Calculated properties

* ZrO2:Tm (12.5 cat%) in the monoclinic P21/c phase with compensating V_O on 3.12% of sites, zero pressure, one Zr28Tm4O62 SQS: r²SCAN (remark: not checked against measurements) relative energy (polar Pca2_1 phase = 0) -33.9 meV per formula unit
* P21/c monoclinic ZrO2 in which N occupies 1.56% and H occupies 1.56% of the anion sites, no external stress, supercell composition Zr32O62NH: r²SCAN+rVV10 (remark: not checked against measurements) relative energy (polar Pca2_1 phase = 0) -41.3 meV per formula unit
* Hf0.25Zr0.75O2 in the tetragonal P42/nmc structure with Mg replacing 3.12% of the cations, charge-balanced by vacancies on 1.56% of the O sites, zero pressure, one Zr24Hf7MgO63 SQS: GGA-PBEsol (remark: the same calculation in r2SCAN+rVV10 missed its lab check) relative energy (polar Pca2_1 phase = 0) 24.9 meV per formula unit
* HfO2 in the tetragonal P42/nmc structure with Pr replacing 6.25% of the cations, charge-balanced by vacancies on 1.56% of the O sites, zero pressure, one Hf30Pr2O63 SQS: HSE06 on r²SCAN+rVV10 geometries (remark: the same calculation in r2SCAN+rVV10 missed its lab check; the tetragonal cell is distorted, and is tetragonal only on average) relative energy (polar Pca2_1 phase = 0) 27.7 meV per formula unit